DFT (PBEsol) predicts that ReTe2 (space group P-3m1) (remark: doubtful: it includes the strain energy of another functional's geometry) has an energy relative to the trigonal prismatic (2H) structure of 80.41 meV/atom. SevenNet-0 (machine-learned potential) gives pseudobrookite Ti$_2$MgO$_5$ (+3.6% shear deformation between [010] and [100]) an energy relative to the unstrained cell of 2.290 meV/atom and a shear stress of 1.744 GPa. optB86b-vdW predicts that C$_6$H$_4$BClF$_3$NO$_2$ (space group #15) has a calculated smallest direct gap of 3.873 eV. DFT (r2SCAN) gives SnGe2Si2 (space group Imm2) (+4.5% uniaxial strain along [100]) a longest distance from Si to its first shell of neighbours of 2.599 Å and a mean transverse strain of -0.964 %.